DFT results

cubic SrTiO3 [Pm-3m] (-0.8% biaxial strain in the (001) plane) was studied in r2SCAN, where its calculated lowest direct bandgap equals 2.743 eV. Measurements on unstrained SrTiO3 (cubic perovskite, Pm-3m) find a smallest direct gap of 3.75 eV.